Computed values

crystal; functional; shortest bond from adsorbate Al to surface Ru [Å]; shortest bond from adsorbate Al to surface Al [Å]; shortest bond from adsorbate Cl to surface Al [Å]; Al-C bond length within the adsorbate [Å]; longest C-C bond length within the adsorbate [Å]; longest Al-Cl bond length within the adsorbate [Å]
Al(CH3CH(CH2)CH3)Cl2/RuAl(100) (Al-terminated); rev-vdW-DF2; 2.55; 2.81; 2.38; 1.99; 1.54; 2.36